First-principles data

Sr2GdCu2GaO7 [Ima2, No. 46] was studied in r2SCAN+U, where its ⟨q_Bader⟩(Sr) equals 1.61 e, its ⟨q_Bader⟩(Gd) equals 2.15 e, its ⟨q_Bader⟩(Cu) equals 1.10 e, its ⟨q_Bader⟩(Ga) equals 1.85 e and its ⟨q_Bader⟩(O) equals -1.35 e.
Within r2SCAN+U, Ba2FeMoO6 [Immm, No. 71] is found to have a ⟨q_Bader⟩(Ba) of 1.60 e, a ⟨q_Bader⟩(Fe) of 1.53 e, a ⟨q_Bader⟩(Mo) of 2.85 e and a ⟨q_Bader⟩(O) of -1.26 e.
BaAgSeF [P4/nmm, No. 129] was studied in r2SCAN, where its ⟨q_Bader⟩(Ag) equals 0.24 e, its ⟨q_Bader⟩(Ba) equals 1.59 e, its ⟨q_Bader⟩(Se) equals -0.98 e and its ⟨q_Bader⟩(F) equals -0.86 e.
Sc3ZnC [Imma, No. 74] was studied in r2SCAN, where its ⟨q_Bader⟩(Sc) equals 1.53 e, its ⟨q_Bader⟩(Zn) equals -2.19 e and its ⟨q_Bader⟩(C) equals -2.40 e.
C24H16Cl4I2N4O4Ru2 [P-1] was studied in r2SCAN+rVV10, where its ⟨q_Bader⟩(N) equals -1.30 e, its ⟨q_Bader⟩(H) equals 0.10 e, its ⟨q_Bader⟩(Ru) equals 1.21 e, its ⟨q_Bader⟩(C) equals 0.34 e, its ⟨q_Bader⟩(O) equals -1.19 e and its ⟨q_Bader⟩(I) equals -0.05 e.
Within r2SCAN+rVV10, Bi4InTe7 [P-3m1, No. 164] is found to have a ⟨q_Bader⟩(Bi) of 0.75 e, a ⟨q_Bader⟩(In) of 0.72 e and a ⟨q_Bader⟩(Te) of -0.53 e.
KNaGeO3 [Pna21] was studied in r2SCAN, where its ⟨q_Bader⟩(K) equals 0.85 e, its ⟨q_Bader⟩(Na) equals 0.88 e, its ⟨q_Bader⟩(Ge) equals 2.39 e and its ⟨q_Bader⟩(O) equals -1.37 e.
Within r2SCAN, Y2NiZnC [P4/mmm, No. 123] is found to have a ⟨q_Bader⟩(Y) of 1.63 e, a ⟨q_Bader⟩(Ni) of -0.31 e, a ⟨q_Bader⟩(Zn) of -1.32 e and a ⟨q_Bader⟩(C) of -1.63 e.
TlYTe2 [R-3m] was studied in r2SCAN+rVV10, where its ⟨q_Bader⟩(Tl) equals 0.50 e, its ⟨q_Bader⟩(Y) equals 1.85 e and its ⟨q_Bader⟩(Te) equals -1.18 e.
CaMg3SiN4 [I4_1/a, No. 88] was studied in r2SCAN, where its ⟨q_Bader⟩(Ca) equals 1.50 e, its ⟨q_Bader⟩(Mg) equals 1.68 e, its ⟨q_Bader⟩(Si) equals 3.12 e and its ⟨q_Bader⟩(N) equals -2.42 e.
Sc3AuC2 [P63/mmc] was studied in r2SCAN, where its ⟨q_Bader⟩(Sc) equals 1.71 e, its ⟨q_Bader⟩(Au) equals -0.87 e and its ⟨q_Bader⟩(C) equals -2.13 e.
Ti3Au4In [P4/mmm, No. 123] was studied in r2SCAN, where its ⟨q_Bader⟩(Ti) equals 1.42 e, its ⟨q_Bader⟩(Au) equals -1.15 e and its ⟨q_Bader⟩(In) equals 0.35 e.
Within r2SCAN+rVV10, C2H16N2Na4O16P4Zn [P-1, No. 2] is found to have a ⟨q_Bader⟩(H) of 0.52 e.
C15H12ClF2N3O3 [P-1] was studied in r2SCAN+rVV10, where its ⟨q_Bader⟩(C) equals 0.54 e, its ⟨q_Bader⟩(H) equals 0.07 e, its ⟨q_Bader⟩(O) equals -1.19 e, its ⟨q_Bader⟩(N) equals -1.29 e, its ⟨q_Bader⟩(Cl) equals -0.19 e and its ⟨q_Bader⟩(F) equals -0.67 e.
Within r2SCAN+rVV10, Sm2Te3 [Pnma, No. 62] is found to have a ⟨q_Bader⟩(Sm) of 1.72 e and a ⟨q_Bader⟩(Te) of -1.15 e.
Hf6CrSi2 [P-62m] was studied in r2SCAN, where its ⟨q_Bader⟩(Hf) equals 0.98 e, its ⟨q_Bader⟩(Cr) equals -1.82 e and its ⟨q_Bader⟩(Si) equals -2.02 e.